Simulation summary

MgGe2 (space group P6/mmm)
functional: PET-MAD-S 1.6 (machine-learned potential)
energy relative to the R-3m structure: 265.0 meV/atom

Al₂Fe₇ (space group P3̄m1), pressure: 5 GPa
functional: DFT (PBEsol)
lattice constant a: 3.971 Å
lattice constant c: 7.266 Å
density: 7.445 g/cm³
mean distance to the nearest neighbour: 2.375 Å
shortest distance from Fe to its first shell of neighbours: 2.316 Å
longest distance from Fe to its first shell of neighbours: 2.816 Å

CoCrTe (space group Cmcm), pressure: 4 GPa
functional: PBEsol+DMFT
largest lasting moment of a d shell in the paramagnet: 0.272 μB
largest instantaneous moment of a d shell: 2.047 μB
mass enhancement of the quasiparticles: 1.388

Al₃CuPtRh (space group Pmm2)
functional: PET-OMat-S (machine-learned potential)
energy of formation: -0.3 eV per atom